Calculated properties

- Si₃O₆I in No. 12, gap: G0W0, wavelength: 589, thickness: 500: G₀W₀@r²SCAN computed E_g (G0W0, target gap for shifting the spectrum) 4.51 eV